First-principles data

| Crystal | Space group | System | Theory | Remark | Result |
|---|---|---|---|---|---|
| IrCl(CO)3* on CO-precovered Ir(111), 5.8 CO nm⁻² | - | simulation cell of 1.03 nm² in the surface plane | rev-vdW-DF2 | the layer rearranges into a higher form than its reference, and a lower one may exist | sum of net atomic Bader charges over the adsorbate -0.41 e; ΔΦ_ads 0.11 eV; highest harmonic vibrational frequency of the adsorbate 2033 cm-1 |
| Ti_3 cluster supported on a MoSe2 monolayer | - | before reaction with the surface | r2SCAN+rVV10 | this method missed its lab check; rests on an intact structure that is metastable against reacting with the surface | energy change on going from the flat-lying to the heaped or upright form 2.25 eV |
| wurtzite AlN | P63mc, No. 186 | Zn-Ca pair (Zn_Al–Ca_Al), charge 0, spin 1, about C1 symmetry, nucleus: Al with 4 N at 1.86 to 1.90 Å, 1.9 Å from the atom with the most spin, the higher in isotropic coupling's size of 2 such | r2SCAN on HSE06 geometries | - | ²⁷Al CQ 5.33 MHz; net spin within the atom's Voronoi cell -0.006 electrons |
| β-phase Si3N4(0001) with 6.0 OH and 6.0 NH per nm² and 0.7 HF per nm² adsorbed on it | - | reaction HF(g) → HF(surface, split or whole), lateral cell area of 1.50 nm² | r2SCAN+rVV10 | not checked against measurements; the starting surface has a lower form | cumulative average reaction energy up to this coverage, starting from zero -1.01 eV |
| hydroxyl-terminated hexagonal La2O3(0001) with a surface OH density of 10.0 nm⁻² | - | reaction OH* + aniline → NHPh* + H2O (surface group's replacement), 1.20 nm² slab cell | RPBE//r2SCAN+rVV10 | not checked against measurements; a more strongly bound state lies off this path | reactant adsorption energy (negative if bound) 0.15 eV |
| clean Ru(10-10) single-crystal surface | - | ordered monolayer of the thiol C12H26S (R-SH → RS* + ½ H2, R = dodecyl) | BEEF-vdW on rev-vdW-DF2 geometries | this kind of calculation missed its lab check | surface density that minimises the energy per molecule, of the two values 3.49 and 4.36 4.36 molecules/nm² |
| amorphous In-Ga-Zn-O (In:Ga:Zn = 1:1:2) | - | O atom (bonded to 1 Ga and 3 Zn; 2.56 Å from the defect) at an O vacancy holding two H (charge 0; as two H on metals; the missing O was bonded to 2 In and 2 Zn; nearest metals Zn at 1.8 Å, In at 2.2 Å, In at 2.4 Å, Zn at 2.6 Å and Ga at 3.3 Å) | LAK on r2SCAN geometries | such values missed their lab check; a learned potential made the glass | ¹⁷O quadrupolar coupling constant C_Q 2.39 MHz |
| Zr(CH3CH(CH2)CH3)I3_ads → ZrI3_ads + CH3CH(CH2)CH3_ads on Al-terminated D023-ZrAl3(110) | - | - | rev-vdW-DF2 | close to its periodic image, so may depend on the cell's size | Zr-C bond length in the transition state (breaking bond) 4.00 Å; absolute value of the transition-state imaginary frequency, frozen slab 18 cm-1; ΔZPE‡ (forward) -0.01 eV |
| lone Fe adatom at a square-microfaceted A step on Pt(111) | - | - | r2SCAN+rVV10 | the slab's magnetism may be an artefact | energy at the lower step edge relative to the terrace -1.097 eV |
| reaction TiCpCl2* → TiCpCl* + Cl* on Si/Ti-terminated Ti5Si3(0001) | - | - | RPBE//rev-vdW-DF2 | the program warned about an electronic state; an adsorbate's ring lies on the surface, and has nearly left its metal | Ea from the adsorbed reactant 0.35 eV |
| amorphous In-Ga-Zn-O (In:Ga:Zn = 5:1:3) | - | In atom (bonded to 5 O; 3.38 Å from the defect) at interstitial H (charge -1; as H on metal; nearest metals In at 1.8 Å, In at 1.9 Å, Zn at 2.7 Å, Zn at 3.4 Å and In at 3.4 Å) | DFT (r2SCAN) | not checked against measurements; a learned potential made the glass; usually not the lowest form at this charge; includes a lasting rearrangement of the glass; without the cell's charged background, about 0.2 eV higher per unit of positive charge; with the core hole its sign may differ | initial-state chemical shift of the In 1s binding energy from its mean in the defect-free film 0.02 eV; initial-state contribution to the In 1s binding energy shift, referenced to the same atom with no defect present -0.04 eV |
| surface-hydroxylated (0001) α-Al2O3 (areal density of bridging OH = 15.3 nm⁻²) | - | O atom (bonded to C and Al; accepting an H bond from O; one of 3 alike) of intact adsorbed Al(OMe)3, θ = 0.73 nm⁻² | r2SCAN ΔSCF on r2SCAN+rVV10 geometries | its lab check passed, but had no case like this | binding energy Eb of the oxygen 1s level with respect to the vacuum level of the surface without adsorbates (calibrated to one measured line) 536.01 eV; O 1s chemical shift referenced to the substrate's own O 1s line 1.77 eV; initial-state contribution to the substrate-referenced oxygen 1s binding-energy shift 1.05 eV; O 1s final-state shift vs. the substrate line 0.72 eV |
| amorphous Ga-Zn oxide (Ga:Zn = 1:5) | - | Zn atom (bonded to 3 O; to 4 O without the defect; 3.00 Å from the defect) at interstitial H (charge -1; as H on metal; nearest metals Zn at 1.6 Å, Zn at 1.8 Å, Zn at 3.0 Å, Zn at 3.0 Å and Zn at 3.2 Å) | DFT (r2SCAN) | not checked against measurements; a learned potential made the glass; usually not the lowest form at this charge; without the cell's charged background, about 0.2 eV higher per unit of positive charge; with the core hole its sign may differ | initial-state chemical shift of the Zn 1s binding energy from its mean in the defect-free film 0.96 eV; initial-state contribution to the Zn 1s binding energy shift, referenced to the same atom with no defect present 0.55 eV |
| gas-phase protolysis TaH3Cp2 + CH3OH → TaH3(CH3O)Cp + CpH | - | - | ωB97X-D3(BJ) | - | d(Ta-C) for the reacting bond of reactant 1 2.38 Å; MBO of the reacting Ta–C bond in reactant 1 2.00; Hirshfeld atomic charge on tantalum in reactant 1 0.25 e; separation between the H and O atoms of the second reactant's reacting bond 0.96 Å; MBO(H–O) for the reacting bond in the second reactant 0.98 |
| the second intermediate in the aqueous cleavage of the Si-N bond of Si(NH2)2(OH)-NHSiH3 (a cluster model of silicon nitride) by H3PO4 | - | 6 further explicit waters, etchant at 1 mol/L, associative path; at this point: adduct | ωB97M-V/SMD//B3LYP-D4 | - | Si-N WBO (bond to leaving group) 0.77; q_IAO(central Si) 1.78 e; IAO partial charge of the leaving nitrogen atom -1.17 e |
| 4H-SiC | P63mc | Al on Si's site next to Mg on Si's site, 4H polytype, charge 0, spin 3/2, on the hexagonal site of Si and the quasi-cubic site of Si, about Cs symmetry, nucleus: C with 3 Si at 1.85 Å and 1 Al at 1.99 Å, 3.03 Å from the atom with the most spin | DD-PBE0 on HSE06 geometries | - | isotropic ¹³C hyperfine coupling constant 5.24 MHz; b(¹³C) (where A∥ = a + 2b) 2.65 MHz; net spin within the atom's Voronoi cell 0.077 electrons |
| GaN(10-10) with 1 ML of NH2 on Ga and 1 ML of H on N (1 ML = one per top-layer atom of that element) | - | O atom (in O2; bonded to O, and to Ga of the surface; accepting an H bond from N) of reacted O3 (split into H2NO (with NH2 from the slab, with no bond to the surface) and O2 (on Ga)), θ = 1.01 nm⁻² | r2SCAN ΔSCF on r2SCAN+rVV10 geometries | not checked against measurements; other products may be lower | O 1s core-level shift (CLS) from O bonded to O in the free O3 molecule -5.60 eV; O 1s initial-state shift vs O bound to O in gaseous O3 -2.75 eV; ΔBE_final-state(O 1s) relative to O bonded to O in O3(g) -2.85 eV |
| isolated Pt atom adsorbed on the basal plane of single-layer 1T-ZrS2 | - | - | r2SCAN+rVV10 | - | adatom–S bond length (shortest) at the most stable site 2.32 Å; height above the topmost atom of the clean surface at the most stable adsorption site 0.53 Å; Bader charge at the most stable site -0.17 e; magnitude of the adatom's Hirshfeld magnetic moment (spin only) at the lowest-energy site 0.00 Bohr magnetons |
| BN | F-43m, No. 216 | PKA on the N sublattice, 184-atom simulation box at 0 K, one trajectory at recoil energy 29.7 eV, 4 bonded B neighbours, knock-on direction tilted approx. 3° from [100] and 52° from the direction towards one of them, N atom 3.6 Å forward along the recoil axis and 0.2 Å off it | r2SCAN molecular dynamics | - | residual B vacancy count 0.00; residual N vacancy count 1; number of surviving interstitials, off-site atoms and antisites 2; number of same-species replacements 0.00; final distance of the primary recoil atom from its original lattice site 3.0 Å |
| saddle point for the gas-phase HfCl4 + BBr3 → HfBrCl3 + BBr2Cl ligand-exchange reaction | - | step 2 of the 2-step singlet mechanism | ωB97X-D3(BJ) | - | length of the Hf–Cl bond that is cleaved in the reaction 3.70 Å; MBO(Hf–Cl) for the bond broken during the reaction 0.06; length of the B–Br bond that is cleaved in the reaction 2.12 Å; MBO(B–Br) for the bond broken during the reaction 0.80; separation of the hafnium and bromine atoms between which the reaction forms a bond 2.68 Å; Hf-Br Mayer bond order (bond formed by the reaction) 0.63 |
| hydroxyl-covered β-Ga2O3(010) slab with 5.8 terminal and 5.8 bridging OH per nm² of surface | - | C atom (in C8H26HfN4; bonded to 3 H and N; one of 8 alike) of reacted Hf(NMe2)4 (turned into C8H26HfN4 (with H2 from the slab, on O)), θ = 0.73 nm⁻² | r2SCAN ΔSCF on r2SCAN+rVV10 geometries | not checked against measurements; other products may be lower | C 1s core-level shift (CLS) vs. C bonded to 3 H and N in gas-phase TDMAH, averaged over 8 such atoms -0.09 eV; initial-state C 1s chemical shift relative to C bonded to 3 H and N in gaseous Hf(NMe2)4, averaged over 8 such sites 0.78 eV; final-state part of the C 1s binding-energy shift vs. the mean of 8 C atoms bonded to 3 H and N in gas-phase Hf(NMe2)4 -0.87 eV |
| nitrided SiO2 film on the Si(001) substrate | - | added N atom (bonded to 3 Si at 1.83 to 1.85 Å; 1.8 Å into the Si from the interface) at a Si dangling bond (backed by three Si) with N in place of the Si (charge 0; 1.8 Å into the Si from the interface) in a stack | hybrid DFT (HSE06) | one small model of the interface | IAO partial charge on N in the ground state -0.96 e |
| single V adatom on 1L-MoTe2 | - | - | rev-vdW-DF2 | the same calculation in r2SCAN+rVV10 missed its lab check on barriers; a closer site of lower spin may have been missed | surface migration energy by the hopping mechanism, easiest direction 0.520 eV |
| bare Cu2O(111) | - | surface Cu atom (bonded to O, and to 2 C of the adsorbate; 0.4 Å below the adsorbate-free surface's top heavy atom) beside intact adsorbed Ru(EtCp)2, coverage 0.81 per nm² | r2SCAN on r2SCAN+rVV10 geometries | another termination may be more stable; the surface is metastable, as it has a lower form | Bader charge on Cu in the ground state 0.54 e; net Bader charge of the core-ionized copper atom, core-hole charge included 1.08 e |